compound; symmetry; case; functional; remark; result
NaBrF₂; R-3m, #166; under biaxial strain of -2.4% in the (0001) plane; PET-OMat-S (machine-learned potential); -; "energy relative to the unstrained cell 2.868 meV/atom; mean in-plane stress, positive in tension -1.069 GPa"
Sc₂Te₃; Fddd, #70; under biaxial strain of +1.5% in the (100) plane; DFT (r2SCAN); -; "energy relative to the unstrained cell 3.203 meV/atom; mean in-plane stress, positive in tension 1.153 GPa"
Hf2TiS4Se2; Cm; -0.5% biaxial strain in the (001) plane; r2SCAN+D3(BJ); -; "energy relative to the unstrained cell 0.690 meV/atom; mean in-plane stress, positive in tension -0.863 GPa"
Mg₇CdSi₄; P-43m, #215; shear strain of +0.75% between the [110] and [001] directions; PET-OMat-S (machine-learned potential); -; "energy relative to the unstrained cell 0.157 meV/atom; shear stress 0.310 GPa"
Ca₄Ni₄Al; C2/m, #12; under biaxial strain of +1.5% in the (010) plane; hybrid DFT (HSE06); -; "energy relative to the unstrained cell 2.846 meV/atom; mean in-plane stress, positive in tension 1.423 GPa"
LaPd₄Al₃; C2/m, #12; under biaxial strain of -1% in the (0001) plane; PET-OMat-S (machine-learned potential); -; "energy relative to the unstrained cell 2.214 meV/atom; mean in-plane stress, positive in tension -2.003 GPa"
Ga4SbAs3; Cm; -1.5% uniaxial strain along [001]; MACE-MPA-0 (machine-learned potential); -; "energy relative to the unstrained cell 1.382 meV/atom; uniaxial stress, positive in tension -1.169 GPa"
PdO2F2; P-1; +0.8% biaxial strain in the (100) plane; r2SCAN+D3(BJ); -; "energy relative to the unstrained cell 0.326 meV/atom; mean in-plane stress, positive in tension 0.825 GPa"
SrCaO₂; R-3m, #166; under biaxial strain of -2% in the (0001) plane; PET-OMat-S+D3(BJ) (machine-learned potential); -; "energy relative to the unstrained cell 7.866 meV/atom; mean in-plane stress, positive in tension -4.199 GPa"
HfTiPd₂Ni₂Al₂; Pmn2₁, #31; under biaxial strain of -2% in the (001) plane; PET-MAD-S 1.6 (machine-learned potential); -; "energy relative to the unstrained cell 3.124 meV/atom; mean in-plane stress, positive in tension -1.670 GPa"
Mn₂Ga₅; P4/mbm, #127; under biaxial strain of +2.4% in the (110) plane; DFT (r2SCAN); doubtful; "energy relative to the unstrained cell 9.364 meV/atom; mean in-plane stress, positive in tension 3.316 GPa"
NbP₂; C2/m, #12; under biaxial strain of +2% in the (001) plane; WC; -; "energy relative to the unstrained cell 11.77 meV/atom; mean in-plane stress, positive in tension 5.409 GPa"
Cu₃Pd₃In₂SnSb; Pm, #6; under biaxial strain of +1.5% in the (001) plane; DFT (PBEsol); doubtful; energy relative to the unstrained cell 4.289 meV/atom
ε-Fe2N-type W₂C; -; under biaxial strain of -2% in the (11-20) plane; MACE-MPA-0 (machine-learned potential); -; "energy relative to the unstrained cell 17.91 meV/atom; mean in-plane stress, positive in tension -11.55 GPa"
In₇NAs₆; R3m, #160; under biaxial strain of -1.6% in the (0001) plane; DFT (r2SCAN); -; "energy relative to the unstrained cell 5.666 meV/atom; mean in-plane stress, positive in tension -2.091 GPa"
C₆H₈B₂O₄; P-1, #2; under biaxial strain of +1.2% in the (010) plane; rVV10; -; "energy relative to the unstrained cell 0.276 meV/atom; mean in-plane stress, positive in tension 0.387 GPa"
Ba4Mg4AlGa3; I4mm; -0.75% uniaxial strain along [110]; DFT (r2SCAN); -; "energy relative to the unstrained cell 0.370 meV/atom; uniaxial stress, positive in tension -0.354 GPa"
Mg2RhCuO6; R3; +3% uniaxial strain along [11-20]; DFT (r2SCAN); -; "energy relative to the unstrained cell 5.309 meV/atom; uniaxial stress, positive in tension 5.857 GPa"
InGa3Tl4Se8; P3m1; +1% biaxial strain in the (0001) plane, other dimensions held; MACE-MPA-0+D3(BJ) (machine-learned potential); -; "energy relative to the unstrained cell 1.390 meV/atom; mean in-plane stress, positive in tension 0.771 GPa"
Fe₂Si; P-3m1, #164; under uniaxial strain of +0.8% in the [0001] direction; DFT (PBEsol); -; "energy relative to the unstrained cell 0.821 meV/atom; uniaxial stress, positive in tension 3.105 GPa"
Y₂S₃; Fddd, #70; under biaxial strain of +1% in the (001) plane; CHGNet 0.3.0 (machine-learned potential); -; "energy relative to the unstrained cell 1.017 meV/atom; mean in-plane stress, positive in tension 0.590 GPa"
NaAg₂AlCl₆; R3, #146; under biaxial strain of +1.6% in the (10-10) plane; PET-MAD-S 1.6 (machine-learned potential); -; "energy relative to the unstrained cell 1.450 meV/atom; mean in-plane stress, positive in tension 0.651 GPa"
Sn₈GePb₇; P-4, #81; under biaxial strain of -0.8% in the (110) plane; DFT (r2SCAN); doubtful; energy relative to the unstrained cell 1.003 meV/atom
Na₂Ga₂SeTe₃; Fmm2, #42; +2.4% (010) biaxial strain, out-of-plane dimension fixed; SevenNet-l3i5 (machine-learned potential); -; "energy relative to the unstrained cell 5.459 meV/atom; mean in-plane stress, positive in tension 1.215 GPa"